aq. HO2⁻ oxidation of GeF3-SnH3 (Ge-Sn bond, cluster model for GeSn) (3 additional explicit water molecules, 1 M etchant, stepwise oxidation) was studied in ωB97M-V/SMD//B3LYP-D4 (remark: this method missed its lab check), where its Gibbs energy of the fourth intermediate relative to the separated reactants (with the bond broken and nothing in its place, 25 °C) equals -49.3 kJ/mol and its free energy of the product complex with respect to the isolated reactants at 25 °C equals -419.9 kJ/mol.

Within PBE0-D3(BJ)/SMD//B3LYP-D4, the aqueous cleavage of the Si-O bond of SiF3-OAl(OH)3⁻ (a cluster model of a silicate of Al) by OH⁻ (3 further explicit waters, etchant at 1 mol/L, associative path) (remark: this method missed its lab check; continuum solvation is poor at so high a charge; includes the metal's uptake of water; the metal may hold too few waters; forms with a further bridge, which can be much lower, were left out) is found to have a relative Gibbs energy of intermediate 4 (adduct, 25 °C, separated reactants taken as zero) of 26.8 kJ/mol, a ΔG of the fifth intermediate (adduct) vs. separated reactants at 25 °C of 2.1 kJ/mol, a ΔG(TS6, Si–O cleavage) vs. separated reactants at 25 °C of 18.1 kJ/mol and a free energy of the product complex with respect to the isolated reactants at 25 °C of -22.3 kJ/mol.

Within LC-ωPBE-D3(BJ)/SMD//B3LYP-D4, the aqueous cleavage of the Si-N bond of Si(NH2)2(OH)-N(SiH3)2 (a cluster model of silicon nitride) by HF with HCl (3 further explicit waters, etchant at 1 mol/L, its parts already together, associative path) (remark: this method missed its lab check) is found to have a relative Gibbs energy of intermediate 4 (adduct, 25 °C, separated reactants taken as zero) of -72.3 kJ/mol, a Gibbs free energy of TS5 (H transfer) relative to the separated reactants at 25 °C of -49.3 kJ/mol, a ΔG of the fifth intermediate (adduct) vs. separated reactants at 25 °C of -104.8 kJ/mol, a ΔG(TS6, Si–N cleavage) vs. separated reactants at 25 °C of -81.9 kJ/mol and a free energy of the product complex with respect to the isolated reactants at 25 °C of -133.8 kJ/mol.